DFT results

[r²SCAN+rVV10//rev-vdW-DF2] bond cleavage in CH2NCH* yielding CH2NC* + H* on ε-TaN(10-11) terminated by N atoms (remark: not checked against measurements): reaction energy at infinite separation of the adsorbed species = 0.31 eV
[DFT-HSE06] O vacancy in the vicinity of the a-SiO2/a-Al2O3 interface, site in the amorphous SiO2 film, 5.9 Å off interface 1, CN = 2 (Si), electron chemical potential at the a-Al2O3 VBM, with respect to O2 molecules (remark: one site in one model; not checked against measurements): formation energy, charge state 0 = 6.36 eV
[r²SCAN on r²SCAN+rVV10 geometries] La2O3 in the amorphous state, reaction La-O + HF → La-F + H-O of one molecule with one La-O bond, one representative scissile bond (2.39 Å), attacked La centre bound to 6 O, leaving-group O bound to 4 La at 91°, 99° and 159° to the scissile bond (remark: the same calculation in r2SCAN+rVV10 missed its lab check on reaction energies; a learned potential made the glass; other bonds change too; the search is unsure in glasses with a metal; the molecule falls apart with no barrier; the attacked bond doesn't fully break): ΔEr with respect to the isolated gas molecule and the empty glass host (exothermic if < 0) = -1.36 eV
[DFT-PBEsol] amorphous SiO2 with 4.1 OH/nm², band of the rock of CH2 bonded to C and N (mixed with the rock of CH3 bonded to C; rock of CH3 bonded to N; the higher in wavenumber of 2 such; 2 modes per cell) at the reacting site before the step O-H* + O-Hf(NEtMe)3* → (O)2Hf(NEtMe)2* + HNEtMe (earlier: Hf(NEtMe)4 binds at O-H and loses NEtMe as HNEtMe), A_cell = 1.5 nm² (remark: not checked against measurements; one small patch, and a learned potential made the glass): integrated IR absorption intensity per cell, polarised along the surface normal = 1.5 km/mol
[DFT-r2SCAN] Cl substituting for Mo at the coincidence interface of tetragonal MoSi2(110) with Si-terminated 3C-SiC(111), one solute atom per 0.71 nm², matched at 4:9 surface cells, rotated by 0.1°, SiC strained by -2% and -2.3% (remark: not checked against measurements; an idealized interface, with no sites tried inside the SiC; the solute relaxes over 1 Å off that site): impurity segregation energy at the most favourable site with respect to a substitutional lattice site in bulk MoSi2 (negative = exothermic) = -4.25 eV
[rev-vdW-DF2] 5-layer stack of WS2 in AbA BcB CaC AcA CbC stacking, registry given bottom first, anions in caps (remark: not checked against measurements): V_2 − V_1 (mean electrostatic potential at each layer's atoms, layers numbered from the bottom) = -52.3 mV, V_3 − V_2 (mean electrostatic potential at each layer's atoms, layers numbered from the bottom) = -61.2 mV, V_4 − V_3 (mean electrostatic potential at each layer's atoms, layers numbered from the bottom) = -0.7 mV, V_5 − V_4 (mean electrostatic potential at each layer's atoms, layers numbered from the bottom) = -68.3 mV
[PBEsol ΔSCF on r²SCAN geometries] MIM structure with a monoclinic HfO2(010) dielectric, TiN(001) electrodes and 7.5 × 10¹⁴ cm⁻² of excess O, O atom (bonded to 3 Hf at 2.00 to 2.12 Å; 4.4 Å into the monoclinic HfO2(010) from the electrode's outer plane) in a stack (remark: atoms' shifts narrowly missed their lab check; one small model of the interface; the shift's zero is unsure by a few tenths of an eV): O 1s binding energy shift relative to the average in monoclinic HfO2(010) at 3 to 5.5 Å from the metal = -0.28 eV, initial-state part of ΔEB(O 1s) w.r.t. the mean EB of sites 3–5.5 Å from the metal in monoclinic HfO2(010) = -0.26 eV, final-state component of ΔEB(O 1s) relative to the average over sites 3–5.5 Å from the metal in monoclinic HfO2(010) = -0.02 eV
[PBE0-D3(BJ)] gaseous [Pb(OiPr)2]2: μ = 0.01 D, HOMO level = -6.68 eV, calculated HOMO/LUMO gap, ΔEH-L = 5.56 eV, zero-point vibrational energy (ZPVE) = 1024.8 kJ mol⁻¹, standard molar entropy at 298 K = 742 J/(mol K), harmonic wavenumber of the strongest infrared band = 1151 cm^-1
[DFT-r2SCAN] indium gallium zinc oxide [P2/m], pair made of N replacing O and Si replacing Ga (NO–SiGa), ordered-cation model, ground-state structure for each q (remark: not checked against measurements): lowest of the three principal elastic dipole components, charge +2, Fermi level pinned to the VBM (positive = lattice dilation) = -2.6 eV, elastic dipole tensor, middle principal component, q = +2, EF at VBM, positive if the defect expands the lattice = 3.3 eV, P1 in the +2 charge state for EF = Ev (elastic dipole principal values ordered P1 ≥ P2 ≥ P3, positive for dilatation of the crystal) = 12.0 eV
[rev-vdW-DF2] C in place of one Si atom 1.9 Å below the Si-terminated PtSi(011) surface, axes b < a < c, C relaxes off the site: height of the carbon atom over the uppermost atoms of the pristine surface = -0.62 Å, distance of C from the ideal lattice position = 1.26 Å, minimum C–Si interatomic distance = 1.87 Å, minimum C–Pt interatomic distance = 2.12 Å, C Bader charge = -0.93 e, largest atomic displacement in the host lattice = 0.41 Å
[DFT-r2SCAN] Ga2O3 in the amorphous state, O atom (bonded to 3 Ga; 3.48 Å from the defect) at an O vacancy holding one H (charge -1; as H on metal; the missing O was bonded to 3 Ga; nearest metals Ga at 1.3 Å, Ga at 1.8 Å, Ga at 2.5 Å, Ga at 3.0 Å and Ga at 3.1 Å) (remark: such values missed their lab check; a learned potential made the glass; metals trap two of the electrons, and in HSE06 such forms are almost never as stable as charge +1): ¹⁷O quadrupolar coupling constant C_Q = 6.06 MHz, electric field gradient asymmetry parameter = 0.26
[ωB97M-V//ωB97X-D3(BJ)] gas-phase dissociative electron attachment e⁻ + ScCl2(SMe) → ScCl(SMe)⁻ + Cl (remark: not checked against measurements): 0 K thermochemical threshold energy = 3.99 eV
[one-shot HSE06 on r²SCAN+rVV10 orbitals and geometries] free-standing Hf0.5Zr0.5O2 slab (parent phase: antipolar orthorhombic Pbca, orientation: (211), cation layers: 3), indices based on a 10.0 × 5.2 × 5.1 Å unit cell, layered Hf/Zr ordering, bare surfaces (remark: not checked against measurements; the k-mesh can miss a band edge): E_vac − E_CBM(bulk) averaged over both faces = 2.54 eV
[r²SCAN+rVV10//rev-vdW-DF2] MoO(NH2)Cl* rearrangement to MoO(HCl)(NH)* over Mo/N-terminated β-Mo2N(001) (remark: the same calculation in rev-vdW-DF2 missed its lab check): activation barrier relative to the adsorbed reactant = 3.23 eV
[LC-ωPBE-D3(BJ)/SMD//B3LYP-D4] aqueous-phase scission of the tin–oxygen bond in Sn(OH)2F-OSn(OH)3 (a molecular model for SnO2) by the F⁻ ion, 3 additional explicit H₂O, etchant at 1 mol L⁻¹, path starting with binding of the new group at the metal center (remark: this method missed its lab check; the change with temperature is unreliable; the metal has fewer neighbors than in many solids, so may react far more easily than its film; the metal may hold too few waters; ωB97M-V's barriers on metals are below measured ones; forms with a further bridge, which can be much lower, were left out): per-bond log10 TST rate (rate in s⁻¹) for 1 M etchant at T = 80 °C = 4.7
[TASK] an O vacancy with added F near the interface of HfO2/SiO2 on Si0.75Ge0.25(001) strained to Si, 0.1 Å into the amorphous SiO2 from interface 1, the upper (001) face of Si0.75Ge0.25 against SiO2 (remark: one site in one model; one charge is only metastable; the same calculation in HSE06 missed its lab check): Fermi level position above the Si0.75Ge0.25 VBM where the stable charge state changes between 0 and -1 = -0.11 eV
[rev-vdW-DF2 with spin-orbit coupling] 4-layer stack of InSe in AbbA BccB CaaC AbbA stacking, registry given bottom first, anions in caps (remark: not checked against measurements): V_2 − V_1 (mean electrostatic potential at each layer's atoms, layers numbered from the bottom) = 13.0 mV, V_3 − V_2 (mean electrostatic potential at each layer's atoms, layers numbered from the bottom) = -6.2 mV, V_4 − V_3 (mean electrostatic potential at each layer's atoms, layers numbered from the bottom) = -28.0 mV
[rev-vdW-DF2] WCl5 adsorbed on bare CoSi2(111), ending in a Si-Co-Si trilayer, coverage 0.91 per nm², intact (remark: not checked against measurements; at best metastable, as a reacted form is lower in r2SCAN+rVV10): E_ads (negative for stable adsorption) = -2.05 eV
[r²SCAN with half a core hole] amorphous In-Ga-Zn oxide (In:Ga:Zn = 1:1:4), O atom (neighbours Ga at 1.82 Å (which has 4 O), Zn at 1.96 Å (4 O), Zn at 1.98 Å (4 O)), defect-free, quenched sample 1, 1 eV broadening, energy scale calibrated to ZnO's measured peak (remark: not checked against measurements; a learned potential made the glass): O K-edge XAS peak cross-section (1st of 3 peaks) = 1.00 Mb, O K-edge XAS peak cross-section (peak 2 of 3) = 1.29 Mb, absolute height of the 3rd of 3 oxygen K-edge absorption peaks = 0.54 Mb
[r²SCAN-D4//PBE0-D3(BJ)] gas-phase reaction GeEt4 + H2S → GeEt3(SH) + C2H6 (remark: not checked against measurements; the barrier from the reactants' complex may be much higher): apparent enthalpy barrier of the single step at 298 K, relative to infinitely separated reactants = 174.2 kJ mol⁻¹
[ωB97X-D3(BJ)] gaseous AlH(PH3)⁻, doublet, anion of: hydrido(phosphine)aluminium: center-to-ligand Al-H separation = 1.695 Å, Al–P interatomic distance = 2.473 Å, hydrogen–aluminum–phosphorus angle = 80 °
[rev-vdW-DF2] single substitutional F impurity in the surface plane of Ir(111), structural relaxation displaces fluorine from the site: height of the fluorine atom over the uppermost atoms of the pristine surface = 1.46 Å, distance of F from the ideal lattice position = 2.27 Å, minimum F–Ir interatomic distance = 2.15 Å, F Bader charge = -0.57 e, largest atomic displacement in the host lattice = 0.08 Å
[transition-state theory on ωB97M-V//PBE0-D3(BJ)] the gas-phase reaction Ta(NEtMe)5 + H2O → Ta(NEtMe)4(OH) + HNEtMe (remark: not checked against measurements; the reactants first form a complex; the barrier from the reactants' complex may be much higher): log10 of the pseudo-first-order rate constant in s⁻¹ at 100 Pa of co-reactant and 200 °C = 2.2, log10 of the pseudo-first-order rate constant in s⁻¹ at 100 Pa of co-reactant and 300 °C = 2.1, log10 of the pseudo-first-order rate constant in s⁻¹ at 100 Pa of co-reactant and 400 °C = 2.1
[r²SCAN-D4//ωB97X-D3(BJ)] gas-phase dissociative electron attachment e⁻ + BCl3(thf) → BCl2(thf)⁻ (rearranged) + Cl, thf: tetrahydrofuran (remark: not checked against measurements): 0 K thermochemical threshold energy = 3.22 eV